- hexagonal Sn3Pd3Mg2 (P6_3/mcm, #193): BLYP theoretical VBM–CBM gap 0.0 eV
- hexagonal SnTaSe2 (P6_3/mmc, #194), neutral missing tantalum atom (VTa), 32-atom cell, chemical potentials of the pure elements: MACE-MPA-0 (machine-learned potential) defect formation enthalpy ΔHf 2.8 eV
- orthorhombic AuCaSr2 (Pnma, #62), (010)-oriented surface, 10.3-Å-thick slab: HSE06 workfunction 2.6 eV
- monoclinic BiSnCuTe3 (P2_1/m, #11): LDA density of states within about 0.4 eV of the Fermi energy 0.248 states/eV per atom
- orthorhombic Pt3Si (Pnma, #62), tin incorporated on the silicon sublattice (SnSi), on 1 of 8 sublattice sites: r²SCAN unit-cell parameter a 5.658 Å, unit-cell parameter b 7.671 Å, cell length c 5.577 Å, average distance from the dopant site to its 6 nearest neighbors 2.633 Å, relative variation of the volume per atom 1.946 %
- rhombohedral NiPd2Co (R3m, #160): EAM (force field) bulk elastic modulus 173 GPa
- Pd3Eu, thin (111)-oriented layer, thickness ≈ 7 Å, Y substituted for the outermost Eu: PBEsol total magnetic moment per atom 0.5 μ_B/atom
- rhombohedral Y8SbTe4Se3 (R-3m, #166), neutral interstitial carbon atom (C_{i}), 32-atom supercell: r²SCAN density of states within about 0.4 eV of the Fermi energy 0.360 states/eV per atom